DFT results

crystal, method, E_bind(CO2) [kJ/mol], E_bind(C2H2) [kJ/mol], Xe binding energy [kJ/mol]
Mg(pyz)2(SiF6) under −1.5% strain, r2SCAN-D4, 48.9, 50.6, 30.4